Calculated properties

Formula & Space group & System & Functional & Remark & Slope of the formation energy with tensile biaxial strain in the (001) plane (charge +1, Fermi level at the valence band top) [meV/%] & Slope of the formation energy with tensile strain under uniaxial stress along [100] (charge +1, Fermi level at the valence band top, minimum over orientations) [meV/%] & Slope of the formation energy with tensile strain under uniaxial stress along [100] (charge +1, Fermi level at the valence band top, maximum over orientations) [meV/%] \\
\hline
hafnium silicate & I4₁/amd & nearest-neighbor Ti_Hf–Al_Si pair, energetically preferred configuration in each charge state & hybrid DFT (HSE06) & the supercell may bias an open shell's anisotropy; not checked against measurements & 106 & 27 & 73 \\